At the DFT-PBEsol level, gallium replacing germanium (Ga_Ge) in BaB2GeO6 in R-3 (1 in 7) shows an energy of substitution of 1.67 eV.
At the DFT-PBEsol level, sulfur replacing arsenic (S_As) in B4P2AsSb in Cm (1 in 4) shows an energy of substitution of 1.00 eV.